Q: What does r²SCAN give for orthorhombic SrZn2Ti2O7 (strontium zinc titanium oxide) [Imm2]?
A: The avg. on-site spring constant k of Sr is 119 N/m, the avg. on-site spring constant k of Zn is 149 N/m, the avg. on-site spring constant k of Ti is 449 N/m and the avg. on-site spring constant k of O is 203 N/m.

Q: What does r²SCAN give for cubic V8C7 (vanadium carbide) [P4332]?
A: The avg. on-site spring constant k of V is 287 N/m and the avg. on-site spring constant k of C is 293 N/m.

Task: estimate the r²SCAN result for ZrCoSi [Pnma].
Answer: avg. on-site spring constant k of Zr 177 N/m, avg. on-site spring constant k of Co 147 N/m and avg. on-site spring constant k of Si 195 N/m

Q: What does r²SCAN give for Ag2ZnSiS4 [Pmn21]?
A: The avg. on-site spring constant k of Ag is 48 N/m, the avg. on-site spring constant k of Zn is 98 N/m, the avg. on-site spring constant k of Si is 286 N/m and the avg. on-site spring constant k of S is 157 N/m.

Q: What does r²SCAN give for Cu2Sb-type manganese aluminum germanide?
A: The avg. on-site spring constant k of Mn is 159 N/m, the avg. on-site spring constant k of Al is 116 N/m and the avg. on-site spring constant k of Ge is 149 N/m.

Task: estimate the r²SCAN result for orthorhombic MnGaSe3 (manganese gallium selenide) [Pnma].
Answer: avg. on-site spring constant k of Mn 106 N/m, avg. on-site spring constant k of Ga 150 N/m and avg. on-site spring constant k of Se 106 N/m

Task: estimate the r²SCAN+rVV10 result for triclinic InAu2SbSe4 [P1].
Answer: avg. on-site spring constant k of Au 101 N/m, avg. on-site spring constant k of In 126 N/m, avg. on-site spring constant k of Sb 100 N/m and avg. on-site spring constant k of Se 119 N/m

Q: What does r²SCAN+rVV10 give for Sr3In2As4 [C2/c]?
A: The avg. on-site spring constant k of Sr is 62 N/m, the avg. on-site spring constant k of In is 122 N/m and the avg. on-site spring constant k of As is 104 N/m.